Simulation summary

| formula | symmetry | functional | remark | energy of mixing from AgBi3O6 and AgP3O6 in the P2/m structure [meV/atom] |
|---|---|---|---|---|
| monoclinic AgBi2PO6 | P2/m, no. 10 | DFT (PBEsol) | doubtful: the cell and its end members may not have kept one structure | 341.2 |